First-principles data

ωB97M-V//ωB97X-D3(BJ) run on WFCl₃⁻(g) → WCl₃(g) + F⁻(g) (remark: not checked against measurements) finished: reaction energy for dissociation at 0 K = 4.05 eV
ωB97M-V//ωB97X-D3(BJ) run on the gas-phase dissociation Ru(C4H6)(CO)3⁺ → Ru(CO)3 + 1,3-C4H6⁺, ligand: butadiene (remark: not checked against measurements) finished: reaction energy for dissociation at 0 K = 3.99 eV
ωB97M-V//ωB97X-D3(BJ) run on CuO₂⁻(g) → CuO(g) + O⁻(g) (remark: not checked against measurements; the double hybrid and the other functionals disagree) finished: reaction energy for dissociation at 0 K = 4.39 eV
ωB97M-V//ωB97X-D3(BJ) run on the gas-phase dissociation SiH2(tBu)⁺ → SiH(tBu) + H⁺ (remark: not checked against measurements) finished: reaction energy for dissociation at 0 K = 9.47 eV
ωB97M-V//ωB97X-D3(BJ) run on the gas-phase dissociation SiHF2Cl⁺ → SiHF2⁺ + Cl (remark: not checked against measurements) finished: reaction energy for dissociation at 0 K = 1.18 eV
ωB97M-V//ωB97X-D3(BJ) run on formation of the F⁺ fragment ion from gaseous SF₄⁺ by neutral loss of SF₃ (remark: not checked against measurements) finished: reaction energy for dissociation at 0 K = 9.76 eV
ωB97M-V//ωB97X-D3(BJ) run on the gas-phase dissociation MoCl2(OEt)⁻ → MoCl(OEt) + Cl⁻ (remark: not checked against measurements) finished: reaction energy for dissociation at 0 K = 2.37 eV
ωB97M-V//ωB97X-D3(BJ) run on the gas-phase dissociation InMe2(GeH3)⁻ → InMe2 + GeH3⁻ (remark: not checked against measurements) finished: reaction energy for dissociation at 0 K = 1.69 eV
ωB97M-V//ωB97X-D3(BJ) run on gas-phase dissociation NbMe5⁺ → NbMe4⁺ + CH3 (remark: not checked against measurements) finished: reaction energy for dissociation at 0 K = 0.24 eV
ωB97M-V//ωB97X-D3(BJ) run on gas-phase dissociation Hf(MeCp)(NMe2)⁺ (rearranged) → Hf(NMe2) + MeCp⁺ (remark: not checked against measurements; a ground state's spin is unsure) finished: reaction energy for dissociation at 0 K = 6.67 eV
ωB97M-V//ωB97X-D3(BJ) run on GeHF₂⁺ formation from gaseous GeH₂F₂⁺ by neutral loss of H (remark: not checked against measurements) finished: reaction energy for dissociation at 0 K = 0.30 eV
ωB97M-V//ωB97X-D3(BJ) run on WOF⁺ formation from gaseous WOF₂⁺ by neutral loss of F (remark: not checked against measurements) finished: reaction energy for dissociation at 0 K = 5.67 eV